DFT results

| Compound | Symmetry | System | Theory | Remark | Electron affinity (EA) [eV] | measured |
|---|---|---|---|---|---|---|
| Ta2O5(102) surface | Pmma | outermost layer half a layer of TaO, subsurface O, from the bulk band edges | r2SCAN | - | 3.67 | Ta2O5 (phase not stated): electron affinity 3.3 eV |
| Bi2O2Se(11-1) surface | C2/c | outermost layer Se, subsurface BiO, from the bulk band edges | r2SCAN+rVV10 | - | 3.80 | - |
| V2Gd2O7(001) surface | C2 | outermost layer V, subsurface O, from the bulk band edges | HSE06 | - | 2.65 | - |
| MnBiS2Cl(001) surface | Pnma | outermost layer Mn, subsurface S, from the bulk band edges | r2SCAN | - | 4.26 | - |
| AlSiO4H phase Egg(10-2) surface | - | outermost layer O, subsurface O and SiH, from the bulk band edges | r2SCAN | - | 1.65 | - |
| Ti2Mg2BaO7(110) surface | Imm2 | outermost layer half a layer of O, subsurface Ba, from the bulk band edges | r2SCAN | - | 1.37 | - |
| ordered CuGaTe1.5Se0.5(110) surface | C2 | outermost layer Te, subsurface Ga, from the bulk band edges | r2SCAN+rVV10 | - | 4.13 | - |
| ordered Sc0.5Al0.5N(110) surface | Pmc21 | outermost layer ScAlN2, subsurface ScAlN2, from the bulk band edges | r2SCAN | - | 1.13 | - |
| AlAgTeSe(11-1) surface | Cc | outermost layer Se, subsurface Al, from the bulk band edges | r2SCAN+rVV10 | - | 3.98 | - |
| orthorhombic CaCsI3(100) surface | - | outermost layer 2 I, subsurface Cs, from the bulk band edges | HSE06 | - | 2.27 | - |
| Er3CuSnS7 | P63 | (10-10) surface, ending in half a plane of Cu over S, from the bulk band edges | r2SCAN | 4f levels left out | 4.25 | - |
| YSc3(BO3)4 | P-1 | (1-12) surface, ending in 3 O over O, from the bulk band edges | HSE06 | - | 1.86 | - |
| rhombohedral AlLaO3(10-11) surface | - | outermost layer half a layer of LaO, subsurface O, from the bulk band edges | r2SCAN | - | 1.76 | - |
| Sn2TiO6(101) surface | P42/mnm | outermost layer half a layer of Ti, subsurface O, from the bulk band edges | HSE06 | - | 4.81 | - |
| Li3As(0001) surface | P63/mmc | outermost layer Li, subsurface LiAs, from the bulk band edges | r2SCAN | - | 2.03 | - |
| AlAg2BO4(100) surface | I-4 | outermost layer O, subsurface O, from the bulk band edges | r2SCAN | - | 4.51 | - |